{"compound": "CsI6In2Tl3", "space_group": "C2/m", "method": "r2SCAN+rVV10", "calculated SOC-corrected minimum direct gap [eV]": 1.99}
{"compound": "TiGeSe6", "space_group": "C2/m", "method": "r2SCAN+SOC", "valence-band spin splitting Δv [meV]": 0.00, "valence-band spin-splitting constant [eV Å]": 0.00, "magnitude of the conduction-band spin splitting [meV]": 0.00, "conduction-band spin-splitting coefficient α [eV Å]": 0.00}
{"compound": "La2RhZn16", "space_group": "R3m", "method": "DFT-r2SCAN", "atomic volume [Å^3/atom]": 16.2}
{"compound": "Nd3Pd5Sn5", "space_group": "C2/m", "method": "DFT-r2SCAN", "atomic volume [Å^3/atom]": 21.8}
{"compound": "MgRh2CuB", "space_group": "P4/mmm", "method": "DFT-r2SCAN", "plasma energy [eV]": 2.29, "root-mean-square Fermi velocity [×10⁵ m/s]": 5.55, "ρ0λ product [×10⁻¹⁶ Ω m²]": 55.1, "lowest Drude plasma frequency [eV]": 2.17, "highest plasma frequency ωp in any direction [eV]": 2.35, "ρλ product along the best axis [×10⁻¹⁶ Ω m²]": 55.0}
{"compound": "Ca2PtRh3Si4", "space_group": "P-4m2", "method": "DFT-r2SCAN", "zz component of the Ca electric-field-gradient tensor in its principal axis system [×10²¹ V/m²]": 1.30, "EFG asymmetry parameter η at the Ca site": 0.05, "absolute value of the nuclear quadrupole coupling constant of calcium [MHz]": 1.28, "max. NQR freq. (Ca) [MHz]": 0.275}
{"compound": "Ag3BaGa2", "space_group": "P6/mmm", "method": "DFT-r2SCAN", "unscreened plasma energy of the conduction electrons [eV]": 5.25, "lowest principal unscreened plasma frequency [eV]": 4.24, "energy of the lowest-lying plasmon [eV]": 9.47, "plasmonic figure of merit −ε′/ε″ at 633 nm": 0.89, "opaque-surface solar absorptance α_sol [%]": 29, "T_vis of a 10 nm film [%]": 30}
{"compound": "TlAg6O8(NO3)", "space_group": "Fmm2", "method": "DFT-r2SCAN", "partial DOS of Tl 6s states at EF per eV and Tl atom": 0.00, "partial DOS of Tl 6p states at EF per eV and Tl atom": 0.071, "partial DOS of Ag 4d states at EF per eV and Ag atom": 0.58, "partial DOS of N 2p states at EF per eV and N atom": 0.007, "partial DOS of O 2p states at EF per eV and O atom": 0.41}
{"compound": "C2H6Ag2N12", "space_group": "C2/c", "method": "r2SCAN+rVV10", "K0 [GPa]": 27}
{"compound": "BaCCuF2O3", "space_group": "P6_3/m", "method": "DFT-r2SCAN", "ratio of bulk modulus to shear modulus": 2.03, "longitudinal acoustic velocity [km s⁻¹]": 4.91, "shear-wave speed cs [km s⁻¹]": 2.67, "Debye-averaged speed of sound [km s⁻¹]": 2.98, "θD [K]": 384, "κph,min [W/(m K)]": 1.1}
{"compound": "BNdPt3", "space_group": "P4mm", "method": "DFT-r2SCAN", "DOS at EF [per eV per atom]": 0.12}
{"compound": "NiAu2Zn5", "space_group": "I4/mmm", "method": "DFT-r2SCAN", "partial DOS of Ni 3d states at EF per eV and Ni atom": 0.43, "partial DOS of Au 5d states at EF per eV and Au atom": 0.054, "partial DOS of Zn 3d states at EF per eV and Zn atom": 0.005}